DFT results

Hf3InN (Cmcm); r2SCAN; ΔEf -0.96 eV per atom
LiIn2S4 (Fd-3m); r2SCAN+rVV10; current spin polarisation (positive for majority spin) -97 %; r.m.s. velocity on the Fermi surface 2.04 10⁵ m/s; minimum plasma frequency over all directions 1.60 eV; ρλ 42.9 10⁻¹⁶ Ω m²; resistivity × electron MFP, best axis 42.9 10⁻¹⁶ Ω m²; resistivity times electron mean free path along the axis where the product is largest 42.9 10⁻¹⁶ Ω m²
zincblende InP; HSE06+D3; static k value 11.5; vs experiment: static permittivity = 12.1 (298 K, at 1 MHz)
Mo4Al3Ge5 (Pm); r2SCAN; ΔEf -0.09 eV per atom
Ti5GeN4 (P63/mmc); r2SCAN; shear elastic modulus 147 GPa; Young's modulus (Y) 366 GPa
(NS2)(AsF6) (C2/m); HSE06; calculated minimum direct energy gap 3.36 eV
Ti2O3F2 (C2); r2SCAN; ΔEf -3.43 eV per atom
Ag2CdGeTe4 (I-42m); HSE06+D3; net spin moment 0.00 μB per atom